Calculated properties

DD-RSH-CAM run on ceria (CeO2) (Fm-3m), interstitial Ar (remark: this charge state isn't settled) finished: distance between Ar and its nearest neighbor O in the 0 charge state = 2.51 Å, distance between Ar and its nearest neighbor O in the -1 charge state = 2.53 Å